DFT results

r2SCAN+rVV10 run on monoclinic Zr₈C₂N(001) in C2/m, #12 finished: work function Φ = 4.20 eV